{"formula": "hafnium titanate", "sg": "C2/m", "case": "+2.4% biaxial strain in the (001) plane", "xc": "PBEsol", "maximum distance from Hf to its first-shell neighbors [Å]": 2.163, "lattice strain Δd/d_0 of the (001) planes [%]": -2.109}
{"formula": "HfNiGe2", "sg": "Pmn21", "case": "+1.2% uniaxial strain along [001]", "xc": "PBEsol", "maximum distance from Hf to its first-shell neighbors [Å]": 3.113, "average transverse strain [%]": -0.302}
{"formula": "Hf1 Ti1", "sg": "Pmm2", "case": "+2% uniaxial strain along [100]", "xc": "PBEsol", "maximum distance from Hf to its first-shell neighbors [Å]": 3.207, "average transverse strain [%]": -0.415}
{"formula": "Ge2 Hf1 Si2 Ti1", "sg": "F222", "xc": "PBE", "maximum distance from Hf to its first-shell neighbors [Å]": 2.908}